Calculated properties

| Compound | Space group | Theory | Result |
|---|---|---|---|
| CeYAl2O6 | Imm2 | r2SCAN+U | electron effective mass mn* (density of states) 3.3 mₑ; effective DOS Nc (T = 300 K) 1.5e+20 per cm³; energy separation to the next conduction band of the same spin 0.04 eV; ΔE from CBM to opposite-spin CBM 0.19 eV; m*_DOS,h 25 mₑ; NV (300 K) 3.2e+21 per cm³ |
| ordered Zr2Sn0.5Si0.5 | P4/mcc | r2SCAN | Vzz(Zr) 3.44 ×10²¹ V/m²; EFG asymmetry parameter η at the Zr site 0.57; Zr quadrupolar coupling constant CQ (absolute value) 14.6 MHz; frequency of the uppermost Zr NQR line 4.16 MHz; Vzz(Sn) 17.3 ×10²¹ V/m²; EFG asymmetry parameter η at the Sn site 0.00 |
| MnUI6 | P-31m | r2SCAN+U+rVV10 | electron effective mass mn* (density of states) 6.2 mₑ; effective DOS Nc (T = 300 K) 3.8e+20 per cm³; energy separation to the next conduction band of the same spin 0.00 eV; hole effective mass 6.0 mₑ; m*_DOS,h 5.0 mₑ; NV (300 K) 2.8e+20 per cm³ |
| Sc8PSe3S3 | R-3m | r2SCAN | imaginary dielectric function ε2 (interband only) at 0.5 eV 68; imaginary dielectric function ε2 (interband only) at 0.75 eV 30; imaginary dielectric function ε2 (interband only) at 1 eV 22; imaginary dielectric function ε2 (interband only) at 1.25 eV 16; imaginary dielectric function ε2 (interband only) at 1.5 eV 15; imaginary dielectric function ε2 (interband only) at 2 eV 8.0 |
| NbAl2 | Cmmm | r2SCAN | shortest Al–Al distance 2.69 angstrom; NN Nb–Al separation 2.71 angstrom |
| PbY3O6 | R-3 | r2SCAN | average partial charge on lead by Bader partitioning 1.69 e; average partial charge on yttrium by Bader partitioning 2.22 e; average partial charge on oxygen by Bader partitioning -1.39 e |
| La2Pt4CuSb3 | P-4m2 | r2SCAN | density of states at the Fermi level 0.39 per eV per atom |
| Nd2Pd3Ge5 | Ibam | r2SCAN | imaginary dielectric function ε2 (interband only) at 0.5 eV 88; imaginary dielectric function ε2 (interband only) at 0.75 eV 56; imaginary dielectric function ε2 (interband only) at 1 eV 36; imaginary dielectric function ε2 (interband only) at 1.25 eV 27; imaginary dielectric function ε2 (interband only) at 1.5 eV 24; imaginary dielectric function ε2 (interband only) at 2 eV 19 |
| Na2Cr2TaSe6 | C2/m | r2SCAN | average partial charge on sodium by Bader partitioning 0.86 e; average partial charge on chromium by Bader partitioning 1.26 e; average partial charge on tantalum by Bader partitioning 1.87 e; average partial charge on selenium by Bader partitioning -1.02 e |
| HfNbSe4 | C2/m | r2SCAN+rVV10 | calculated band gap with SOC 0.00 eV |
| CaMnAl4SiO3(PO4)3(OH)5 | C2/m | r2SCAN+U | occupation n_3d per Mn atom 5.2; centre of gravity of the occupied Mn 3d states with respect to the top of the valence band -2.01 eV; occupation n_3p per Al atom 0.7; centre of gravity of the occupied Al 3p states with respect to the top of the valence band -5.78 eV; occupation n_1s per H atom 0.3; centre of gravity of the occupied H 1s states with respect to the top of the valence band -7.13 eV |
| ScNiPtGa | P-6m2 | r2SCAN | reflectance dip wavelength 470 nm; reflectivity at the dip wavelength 41 % |
| cadmium telluride (CdTe) | P6_422 | r2SCAN+rVV10 | average Bader volume of Cd 22.7 Å^3; average Bader volume of Te 38.9 Å^3 |
| NaTi3Bi5 | P6/mmm | r2SCAN+rVV10 | Fermi-level density of states g(EF) in the presence of SOC 0.57 per eV per atom |
| La3ScS6 | P2_1/m | r2SCAN+rVV10 | electron effective mass along b 0.58 mₑ; electron effective mass me* at 5° to [101] 0.79 mₑ; electron effective mass me* at 2° to [10−1] 1.6 mₑ |
| Zn4ZrTiO8 | C2/m | r2SCAN | NN Ti–O separation 1.96 angstrom; NN Zn–O separation 1.96 angstrom; NN Zr–O separation 2.07 angstrom |
| Mg4Ni3Rh | R-3m | r2SCAN | NN Mg–Ni separation 2.59 angstrom; NN Mg–Rh separation 2.63 angstrom |
| Fr2TlScF6 | Fm-3m | r2SCAN | band-gap shift per unit pressure -54.0 meV/GPa; calculated band-gap deformation potential dE_g/d ln V 2.06 eV; bulk modulus (K) 38.1 GPa |
| Sr2Au2Ge | C2/m | r2SCAN | stiffness matrix element C11 79.5 GPa; stiffness matrix element C12 33.4 GPa; stiffness matrix element C13 36.8 GPa; stiffness matrix element C22 97.3 GPa; stiffness matrix element C23 34.1 GPa; stiffness matrix element C33 68.4 GPa |
| epsilon-tantalum nitride | P-62m | r2SCAN | average Bader volume of Ta 12.6 Å^3; average Bader volume of N 10.1 Å^3 |
| Ba2BiPaS6 | C2/m | r2SCAN+rVV10 | Bi quadrupolar coupling constant CQ (absolute value) 21.3 MHz; frequency of the uppermost Bi NQR line 3.49 MHz; Vzz(Pa) 6.66 ×10²¹ V/m²; EFG asymmetry parameter η at the Pa site 0.70 |
| CsPbRhCl6 | P312 | r2SCAN+rVV10 | Vzz(Cs) -5.39 ×10²¹ V/m²; EFG asymmetry parameter η at the Cs site 0.00; Cs quadrupolar coupling constant CQ (absolute value) 0.447 MHz; frequency of the uppermost Cs NQR line 0.096 MHz; Vzz(Pb) 13.6 ×10²¹ V/m²; EFG asymmetry parameter η at the Pb site 0.00 |
| Ba2ZnNbO6 | Fm-3m | r2SCAN | occupation n_5p per Ba atom 5.9; barycentre of the filled part of the Ba 5p band referenced to the Fermi energy -10.16 eV; occupation n_3d per Zn atom 9.9; barycentre of the filled part of the Zn 3d band referenced to the Fermi energy -4.72 eV; occupation n_4d per Nb atom 2.6; barycentre of the filled part of the Nb 4d band referenced to the Fermi energy -3.25 eV |
| HfCo2Ir | P4/mmm | r2SCAN | maximum spin moment within an atomic sphere 1.51 μB; altermagnetic stabilisation energy, min E_other − min EAM -96 meV per magnetic atom |